Simulation summary

r2SCAN predicts that tetragonal Cs$_5$AgCl$_4$ (space group I4/mmm, no. 139) (-1.6% uniaxial deformation along [001]) has an energy relative to the unstrained cell of 1.080 meV/atom and a uniaxial stress, positive in tension of -0.499 GPa. PBEsol predicts that orthorhombic ordered Ta$_{0.5}$Nb$_{0.5}$Bi (space group Pmm2, no. 25) ((010) in-plane biaxial strain of +2%) (remark: doubtful: it relaxed to a cell whose proportions differ from the given one's by over 8%) has an energy relative to the unstrained cell of 4.992 meV/atom and a mean in-plane stress, positive in tension of 1.641 GPa. AM05 predicts that hexagonal SiO$_2$ (space group P6$_3$22, no. 182) (uniaxial [0001] strain of +2.4%, laterally clamped) has an energy relative to the unstrained cell of 6.390 meV/atom and a uniaxial stress, positive in tension of 5.663 GPa. LDA gives Bi2OS2 (space group P4/nmm) (+3% biaxial strain in the (110) plane) an energy relative to the unstrained cell of 18.81 meV/atom and a mean in-plane stress, positive in tension of 4.427 GPa. PBEsol predicts that orthorhombic B$_3$NP$_2$ (space group Imm2, no. 44) (+2.4% uniaxial deformation along [001]) has an energy relative to the unstrained cell of 6.415 meV/atom and a uniaxial stress, positive in tension of 9.152 GPa. PBEsol gives β-NbNO ((010) in-plane biaxial strain of +1.5%) an energy relative to the unstrained cell of 6.748 meV/atom and a mean in-plane stress, positive in tension of 6.727 GPa. LDA gives tetragonal ordered CdSn$_{0.5}$Ge$_{0.5}$P$_2$ (space group I-4, no. 82) (+3.6% biaxial strain parallel to (100), zero out-of-plane strain) an energy relative to the unstrained cell of 27.35 meV/atom and a mean in-plane stress, positive in tension of 5.043 GPa. r²SCAN+SOC predicts that trigonal Rb$_2$LiIrBr$_6$ (space group P-3m1, no. 164) ((11-20) in-plane biaxial strain of -2.4%) has an energy relative to the unstrained cell of 3.252 meV/atom and a mean in-plane stress, positive in tension of -0.747 GPa. r2SCAN predicts that anhydrite (CaSO$_4$) (+1.6% uniaxial deformation along [100]) has an energy relative to the unstrained cell of 1.203 meV/atom and a uniaxial stress, positive in tension of 1.840 GPa. rigid-ion Morse (force field) gives Ruddlesden–Popper Sr$_4$Ti$_3$O$_{10}$ (+1.6% biaxial strain parallel to (110), zero out-of-plane strain) an energy relative to the unstrained cell of 6.846 meV/atom and a mean in-plane stress, positive in tension of 5.123 GPa. r2SCAN predicts that tetragonal AlSb (space group P4$_2$/mnm, no. 136) (-0.5% uniaxial deformation along [110]) has an energy relative to the unstrained cell of 0.124 meV/atom and a uniaxial stress, positive in tension of -0.255 GPa. PBEsol gives monoclinic SrGa$_4$O$_7$ (space group C2/c, no. 15) (+1.5% uniaxial deformation along [010]) an energy relative to the unstrained cell of 1.139 meV/atom and a uniaxial stress, positive in tension of 1.742 GPa. r2SCAN gives rhombohedral ordered In$_{0.5}$Al$_{0.5}$N (space group R3m, no. 160) (+1.6% biaxial strain parallel to (10-10), zero out-of-plane strain) an energy relative to the unstrained cell of 8.113 meV/atom and a mean in-plane stress, positive in tension of 6.270 GPa. r2SCAN predicts that Cs3KAu2AsP (space group Pm) (+1% biaxial strain in the (001) plane) has an energy relative to the unstrained cell of 0.359 meV/atom and a mean in-plane stress, positive in tension of 0.163 GPa. PBEsol gives orthorhombic InS (space group Pnnm, no. 58) ((100) in-plane biaxial strain of -1.2%) (remark: doubtful: it relaxed to a cell whose proportions differ from the given one's by over 8%) an energy relative to the unstrained cell of 1.280 meV/atom and a mean in-plane stress, positive in tension of -0.734 GPa. LDA gives PbTi2SnO6 (space group Amm2) (+3.6% biaxial strain in the (001) plane, other dimensions held) (remark: doubtful: it relaxed to a cell whose proportions differ from the given one's by over 8%) an energy relative to the unstrained cell of 32.83 meV/atom and a mean in-plane stress, positive in tension of 10.82 GPa. PBEsol predicts that chalcopyrite CuBSe$_2$ ((100) in-plane biaxial strain of -1.5%) has an energy relative to the unstrained cell of 3.484 meV/atom and a mean in-plane stress, positive in tension of -2.273 GPa. MACE-MPA-0 (machine-learned potential) gives orthorhombic SnSi$_2$ (space group Imma, no. 74) ((001) in-plane biaxial strain of -1.5%) an energy relative to the unstrained cell of 2.807 meV/atom and a mean in-plane stress, positive in tension of -1.222 GPa. PBEsol predicts that rhombohedral Ba$_2$SrW$_2$O$_9$ (space group R-3m, no. 166) (strained +1.12% in shear between [1-100] and [0001]) has an energy relative to the unstrained cell of 0.292 meV/atom and a shear stress of 0.621 GPa. AM05 gives NbP2 (space group C2/m) (+1% biaxial strain in the (001) plane, other dimensions held) an energy relative to the unstrained cell of 3.488 meV/atom and a mean in-plane stress, positive in tension of 3.861 GPa. r²SCAN+rVV10 gives trigonal ordered Ga$_{0.5}$Al$_{0.5}$Se$_{0.5}$S$_{0.5}$ (space group P3m1, no. 156) ((0001) in-plane biaxial strain of -1%) an energy relative to the unstrained cell of 2.063 meV/atom and a mean in-plane stress, positive in tension of -1.402 GPa. optPBE-vdW predicts that rhombohedral InGaZnO$_4$ (space group R3m, no. 160) (-4.5% uniaxial deformation along [11-20]) has an energy relative to the unstrained cell of 12.78 meV/atom and a uniaxial stress, positive in tension of -7.473 GPa. SevenNet-0 (machine-learned potential) predicts that rhombohedral Sn$_7$Se$_5$Te$_2$ (space group R-3m, no. 166) (strained +6.75% in shear between [11-20] and [0001]) has an energy relative to the unstrained cell of 13.59 meV/atom and a shear stress of 2.221 GPa. PET-MAD-S 1.6 (machine-learned potential) gives orthorhombic ordered Sn$_{0.1}$Ge$_{0.3}$Si$_{0.6}$ (space group Imm2, no. 44) ((100) in-plane biaxial strain of -1.5%) an energy relative to the unstrained cell of 4.864 meV/atom and a mean in-plane stress, positive in tension of -2.417 GPa.